compound  symmetry  method  result
Zr3SbH  Pm-3m  r2SCAN  mean atomic volume 17.8 Å³ per atom
Ni3Os2Ir4 intermetallic  P4/mmm  r2SCAN  bulk modulus B 328 GPa
CaAl2C2  P-3m1  HSE06  calculated smallest direct band-gap energy Eg,dir 2.77 eV
KSnBi intermetallic  P63mc  HSE06  calculated smallest direct band-gap energy Eg,dir 0.26 eV; D_calc 5.21 g/cm³; decomposition energy ΔEd (compound minus competing phases) -22 meV/atom
Mn3Ni12Rh8B6 (manganese nickel rhodium boride)  Fm-3m  r2SCAN  D_calc 9.25 g/cm³; decomposition energy ΔEd (compound minus competing phases) 24 meV/atom; E_coh per atom 5.32 eV/atom; density of states at the Fermi level 0.91 per eV per atom
CsNaF2 (cesium sodium fluoride)  Cmcm  r2SCAN  calculated bandgap energy 6.46 eV
KBeP (potassium beryllium phosphide)  P213  HSE06  calculated smallest direct band-gap energy Eg,dir 2.23 eV
K2Lu2Bi2F  I4/mmm  r2SCAN  mean atomic volume 30.5 Å³ per atom
LaBiIrO6  P-1  r2SCAN  calculated bandgap energy 0.62 eV
TiV(BO3)2  R-3  r2SCAN  formation enthalpy -2.77 eV/atom
LaGdRu6C2  Fm-3m  r2SCAN  D_calc 10.53 g/cm³; E_coh per atom 6.20 eV/atom; density of states at the Fermi level 0.48 per eV per atom
AgCd2GaTe4 (silver cadmium gallium telluride)  I-42m  r2SCAN  mean atomic volume 32.9 Å³ per atom
CaLu4Si3 (calcium lutetium silicide)  P-6c2  r2SCAN  mean atomic volume 23.1 Å³ per atom
Li2CaGe (lithium calcium germanide)  P63/mmc  r2SCAN  mean atomic volume 20.6 Å³ per atom
CsCu3TiSe4 (cesium copper titanium selenide)  Ama2  PBE  formation enthalpy -0.75 eV/atom
HoSI  R-3m  PBE  mean atomic volume 34.2 Å³ per atom